DFT-LDA gives CaRh₂Ge₂ in I4/mmm a net magnetic moment of 0.00 μB/atom.
DFT (r2SCAN) predicts that Ho5Sb3 in P63/mcm (remark: 4f moments left out; the magnetic order is undecided) has a net magnetic moment of 0.11 μB/atom.
r2SCAN+rVV10 predicts that La5ZnTe4 in I4/m has a net magnetic moment of 0.00 μB/atom.
r2SCAN+rVV10 predicts that BiGa₂Te₃ in Immm has a net magnetic moment of 0.00 μB/atom.
r2SCAN+rVV10 gives Bi₂Se₂S in Pnma a net magnetic moment of 0.00 μB/atom.
r2SCAN+rVV10 gives CdC₄N₂H₄Cl₂ in C2/m a net magnetic moment of 0.00 μB/atom.
r2SCAN+U gives Cu₂HgO₄ in I4₁/a a net magnetic moment of 0.00 μB/atom.
DFT (r2SCAN) predicts that UFeAl in Amm2 (remark: the magnetic order is undecided) has a net magnetic moment of 0.33 μB/atom.
DFT (r2SCAN) gives S phase (MgCuAl₂) a net magnetic moment of 0.00 μB/atom.
DFT (r2SCAN) predicts that LaAsSe in Pnma has a net magnetic moment of 0.00 μB/atom.
DFT (r2SCAN) gives TiTa₃Nb₂ in Cmmm a net magnetic moment of 0.00 μB/atom.
DFT (r2SCAN) predicts that Ti₈C₂N₃ in R3̄m has a net magnetic moment of 0.00 μB/atom.
hybrid DFT (HSE06) gives Mg₂VO₃ in C2/m a net magnetic moment of 0.00 μB/atom.
DFT (r2SCAN) predicts that Bi₅Fe₂O₁₂ in C2/m has a net magnetic moment of 0.00 μB/atom.
hybrid DFT (HSE06) gives AgZn₇Ni₈O₁₆ in R3̄m (remark: the magnetic order is undecided) a net magnetic moment of 0.09 μB/atom.
r2SCAN+rVV10 gives Ti10Ge3As3 in P-62m a net magnetic moment of 0.00 μB/atom.